| crystal | theory | ⟨ε∞⟩ |
|---|---|---|
| β-CuGaO₂ | DFT-r2SCAN | 5.69 |